Simulation summary

| Crystal | Space group | Case | Theory | Remark | Substitution energy [eV] |
|---|---|---|---|---|---|
| ordered Cs0.75Rb0.25F | Pm-3m | potassium-on-rubidium substitution, 1-in-4 replacement | PET-OMAD-S+D3(BJ) (machine-learned potential) | - | 0.1 |
| SnSi<sub>5</sub>C<sub>6</sub> | R3, #146 | N<sub>C</sub> defect (site 4 of 4), 1 out of 12 | PBE+D3(BJ) | doubtful: it includes the strain energy of another functional's geometry | 0.7 |
| Ga<sub>3</sub>AlAs<sub>4</sub> | Amm2, #38 | Bi<sub>As</sub> defect (next to 4 Ga), 1 out of 16 | DFT-PBE | - | 1.1 |
| HfZrTi<sub>2</sub>N<sub>4</sub> | Pmmm, #47 | Nb<sub>Zr</sub> defect, 1 out of 4 | MACE-MPA-0 (machine-learned potential) | - | 1.2 |
| Co<sub>2</sub>PtPdSi<sub>2</sub> | P-4m2, #115 | Zn<sub>Pd</sub> defect, 1 out of 4 | PET-OMat-S (machine-learned potential) | - | 0.9 |
| Sc<sub>2</sub>InGaN<sub>4</sub> | P2<sub>1</sub>/m, #11 | Ti<sub>Ga</sub> defect, 1 out of 4 | DFT-r2SCAN | doubtful: it includes the strain energy of another functional's geometry | -3.0 |
| TiSnS<sub>3</sub>Se | P3m1, #156 | Bi<sub>Se</sub> defect, 1 out of 4 | DFT-r2SCAN | doubtful: it includes the strain energy of another functional's geometry | 1.9 |
| 2H-SiC | P63mc | As substituting for C, 1 in 24 | SevenNet-l3i5 (machine-learned potential) | - | 2.4 |
| CdZnS<sub>2</sub> | R3m, #160 | Al<sub>Zn</sub> defect (site 2 of 2), 1 out of 8 | MACE-MPA-0 (machine-learned potential) | - | -0.1 |
| TiP-type HfP | - | Se<sub>P</sub> defect (site 2 of 2), 1 out of 16 | r2SCAN+D3(BJ)-ATM+SOC | doubtful: it includes the strain energy of another functional's geometry | 1.0 |
| xenotime YPO<sub>4</sub> | - | N<sub>O</sub> defect, 1 out of 24 | DFT (LDA) | doubtful: it includes the strain energy of another functional's geometry | 5.1 |
| TiNb<sub>2</sub>MoN<sub>4</sub> | P-6m2, #187 | Sb<sub>Mo</sub> defect, 1 out of 4 | DFT-PBEsol | doubtful: it includes the strain energy of another functional's geometry | 5.8 |
| InScGa<sub>2</sub>O<sub>6</sub> | R3, #146 | Ge<sub>Sc</sub> defect, 1 out of 4 | r2SCAN+rVV10 | - | 7.2 |
| SiGe | Cm, #8 | In<sub>Si</sub> defect (site 4 of 5), 1 out of 15 | DFT-PBEsol | doubtful | 0.8 |
| lautite (CuAsS) | Pnma | Se substituting for S, 1 in 8 | r2SCAN+SOC | doubtful: it includes the strain energy of another functional's geometry | 0.3 |
| ZrSnS<sub>4</sub> | P3m1, #156 | Ga<sub>Sn</sub> defect, 1 out of 4 | PBE+D3(BJ) | - | 0.8 |
| Si<sub>4</sub>GeC<sub>3</sub> | P-43m, #215 | N<sub>Ge</sub> defect, 1 out of 4 | DFT-PBEsol | - | -4.7 |
| antifluorite Ir<sub>2</sub>P | - | B<sub>P</sub> defect, 1 out of 8 | DFT-PBE | - | 1.7 |
| TiSSe | P-3m1, #164 | Br<sub>S</sub> defect, 1 out of 8 | rev-vdW-DF2 | - | -0.2 |
| Na<sub>2</sub>NBr | P-6m2, #187 | O<sub>N</sub> defect, 1 out of 8 | SevenNet-l3i5 (machine-learned potential) | - | -1.8 |
| bixbyite Ga<sub>2</sub>O<sub>3</sub> | - | H<sub>O</sub> defect, 1 out of 24 | DFT-PBE | - | 4.7 |
| MoWS<sub>4</sub> | P-6m2, #187 | Cl<sub>S</sub> defect (next to 3 W), 1 out of 16 | PBE+D3(BJ) | - | 1.6 |
| TaNb<sub>2</sub>N<sub>3</sub> | P-6m2, #187 | C<sub>N</sub> defect (next to 6 Nb), 1 out of 12 | SevenNet-0 (machine-learned potential) | - | 1.7 |
| Cd<sub>5</sub>ZnS<sub>5</sub>Se | P2, #3 | Cl<sub>S</sub> defect (site 2 of 3), 1 out of 10 | PBE+D3(BJ) | doubtful: it includes the strain energy of another functional's geometry | 0.7 |